[WC] cubic Ag2O3 (silver sesquioxide) [Pn-3m, #224]: density of states within about 0.2 eV of the Fermi level = 0.706 states/eV per atom
[PBEsol] monoclinic C2 Ge2 Si3 Sn1 [Pm, #6], -0.8% biaxial strain in the (010) plane: density of states within about 0.2 eV of the Fermi level = 0.064 states/eV per atom, energy relative to the unstrained cell = 1.790 meV/atom, mean in-plane stress, positive in tension = -2.107 GPa